With r2SCAN-D4//ωB97X-D3(BJ), we obtain for the gas-phase abstraction TiCpCl3 + SiH3 → TiCpCl2 + SiH3Cl (remark: the same calculation in ωB97M-V missed its lab check on activation energies) an activation enthalpy at 298 K relative to the separated reactants on the doublet surface of -10.1 kJ/mol. Calculations on the gas-phase reaction SiMe3(nBu) → SiHMe3 + C4H8 (C4H8: 1-butene) with ωB97M(2)//PBE0-D3(BJ) (remark: not checked against measurements) yield a single-step barrier height in enthalpy at 298 K of 364.3 kJ/mol.